{"formula": "amorphous mixed oxide of indium, gallium and zinc in the atomic proportions 4:2:3", "case": "O atom (neighbours Ga at 1.82 Å (which has 3 O), Zn at 1.93 Å (4 O), Zn at 1.93 Å (4 O); 2.76 Å from the defect) at an O vacancy (charge +1; the missing O was bonded to 1 In, 1 Ga and 1 Zn; nearest metals Ga at 1.7 Å, In at 2.3 Å, Zn at 2.4 Å, In at 2.9 Å and Zn at 3.2 Å)", "xc": "LAK on r²SCAN geometries", "remark": "not checked against measurements; a learned potential made the glass; it may ionize in a larger cell; this form is never the stable one in HSE06", "isotropic ¹⁷O hyperfine coupling [MHz]": -65.9, "principal ¹⁷O hyperfine value (smallest in size) [MHz]": -56.5, "principal ¹⁷O hyperfine value (middle in size) [MHz]": -56.7, "principal ¹⁷O hyperfine value (largest in size) [MHz]": -84.4}
{"formula": "amorphous InGaZnO4 (cooled at 3 K/ps)", "case": "O atom (neighbours Zn at 1.97 Å (which has 4 O), In at 2.17 Å (6 O), Zn at 2.22 Å (5 O), In at 2.26 Å (6 O); 2.48 Å from the defect) with the most spin in its sphere at interstitial H (charge 0; as H on metal; nearest metals Zn at 1.7 Å, Zn at 1.8 Å, Ga at 2.9 Å, Zn at 3.4 Å and Zn at 3.5 Å)", "xc": "HSE06 on r²SCAN geometries", "remark": "a learned potential made the glass; this form is never the stable one in HSE06", "isotropic ¹⁷O hyperfine coupling [MHz]": -28.0, "principal ¹⁷O hyperfine value (smallest in size) [MHz]": 12.0, "principal ¹⁷O hyperfine value (middle in size) [MHz]": 13.0, "principal ¹⁷O hyperfine value (largest in size) [MHz]": -111}
{"formula": "amorphous In-Ga-Zn oxide (In:Ga:Zn = 2:1:1)", "case": "O atom (neighbours Ga at 2.01 Å (which has 4 O), In at 2.14 Å (6 O), In at 2.23 Å (5 O), In at 2.35 Å (6 O); 2.87 Å from the defect) at an O vacancy (charge +1; the missing O was bonded to 1 In, 1 Ga and 1 Zn; nearest metals Ga at 1.8 Å, In at 2.3 Å, Zn at 2.6 Å, Ga at 3.4 Å and Zn at 3.5 Å)", "xc": "r²SCAN", "remark": "not checked against measurements; a learned potential made the glass; it may ionize in a larger cell; this form is never the stable one in HSE06", "isotropic ¹⁷O hyperfine coupling [MHz]": -60.0, "principal ¹⁷O hyperfine value (smallest in size) [MHz]": -52.7, "principal ¹⁷O hyperfine value (middle in size) [MHz]": -52.9, "principal ¹⁷O hyperfine value (largest in size) [MHz]": -74.4}
{"formula": "a-GaZnO (Ga:Zn = 5:1)", "case": "O atom (neighbours Ga at 1.82 Å (which has 3 O), Ga at 1.91 Å (5 O), Zn at 1.97 Å (5 O); 2.67 Å from the defect) at an O vacancy holding one H (charge 0; as H on metal; the missing O was bonded to 2 Ga and 1 Zn; nearest metals Ga at 1.7 Å, Ga at 1.8 Å, Zn at 2.4 Å, Ga at 2.9 Å and Ga at 3.1 Å)", "xc": "r²SCAN", "remark": "not checked against measurements; a learned potential made the glass; this form is never the stable one in HSE06", "isotropic ¹⁷O hyperfine coupling [MHz]": -27.8, "principal ¹⁷O hyperfine value (smallest in size) [MHz]": -14.8, "principal ¹⁷O hyperfine value (middle in size) [MHz]": -15.5, "principal ¹⁷O hyperfine value (largest in size) [MHz]": -53.1}
{"formula": "amorphous Ga2O3", "case": "O atom (neighbours Ga at 1.84 Å (which has 4 O), Ga at 1.86 Å (3 O), Ga at 2.13 Å (5 O); 3.26 Å from the defect) at an O vacancy (charge +1; the missing O was bonded to 2 Ga; nearest metals Ga at 1.8 Å, Ga at 1.9 Å, Ga at 2.6 Å, Ga at 3.6 Å and Ga at 3.6 Å)", "xc": "LAK on r²SCAN geometries", "remark": "not checked against measurements; a learned potential made the glass; the structure isn't a minimum in HSE06; this form is never the stable one in HSE06", "isotropic ¹⁷O hyperfine coupling [MHz]": -19.0, "principal ¹⁷O hyperfine value (smallest in size) [MHz]": -11.2, "principal ¹⁷O hyperfine value (middle in size) [MHz]": -11.4, "principal ¹⁷O hyperfine value (largest in size) [MHz]": -34.5}
{"formula": "a-InZnO (In:Zn = 1:1)", "case": "O atom (neighbours Zn at 1.93 Å (which has 4 O), In at 2.06 Å (3 O), In at 2.17 Å (5 O); 3.54 Å from the defect) at an O vacancy (charge +1; the missing O was bonded to 3 In; nearest metals In at 1.9 Å, In at 2.1 Å, In at 2.7 Å, Zn at 3.0 Å and Zn at 3.3 Å)", "xc": "LAK on r²SCAN geometries", "remark": "not checked against measurements; a learned potential made the glass; this form is never the stable one in HSE06", "isotropic ¹⁷O hyperfine coupling [MHz]": -26.0, "principal ¹⁷O hyperfine value (smallest in size) [MHz]": -13.2, "principal ¹⁷O hyperfine value (middle in size) [MHz]": -13.6, "principal ¹⁷O hyperfine value (largest in size) [MHz]": -51.1}
{"formula": "a-InZnO (In:Zn = 1:2)", "case": "O atom (neighbours Zn at 1.95 Å (which has 4 O), Zn at 2.00 Å (4 O), In at 2.20 Å (4 O), In at 2.23 Å (6 O); 3.61 Å from the defect) at an O vacancy (charge +1; the missing O was bonded to 2 In and 2 Zn; nearest metals In at 1.8 Å, Zn at 2.0 Å, In at 2.6 Å, Zn at 3.0 Å and Zn at 3.0 Å)", "xc": "r²SCAN", "remark": "not checked against measurements; a learned potential made the glass; this form is never the stable one in HSE06", "isotropic ¹⁷O hyperfine coupling [MHz]": -35.3, "principal ¹⁷O hyperfine value (smallest in size) [MHz]": -21.8, "principal ¹⁷O hyperfine value (middle in size) [MHz]": -21.9, "principal ¹⁷O hyperfine value (largest in size) [MHz]": -62.2}
{"formula": "a-InGaO (In:Ga = 1:1)", "case": "O atom (neighbours Ga at 1.87 Å (which has 5 O), In at 2.09 Å (6 O), In at 2.19 Å (4 O), In at 2.40 Å (6 O); 3.58 Å from the defect) at an O vacancy (charge +1; the missing O was bonded to 2 In and 1 Ga; nearest metals In at 2.0 Å, Ga at 3.1 Å, In at 3.1 Å, Ga at 3.2 Å and Ga at 3.2 Å)", "xc": "r²SCAN", "remark": "not checked against measurements; a learned potential made the glass; this form is never the stable one in HSE06", "isotropic ¹⁷O hyperfine coupling [MHz]": -68.0, "principal ¹⁷O hyperfine value (smallest in size) [MHz]": -56.1, "principal ¹⁷O hyperfine value (middle in size) [MHz]": -56.2, "principal ¹⁷O hyperfine value (largest in size) [MHz]": -91.6}